Computed values

Within rev-vdW-DF2, a neutral Cl-on-C antisite defect in GaCCl in P-3m1 (24-atom supercell, referenced to the pure elements) is found to have an energy of formation of 0.7 eV.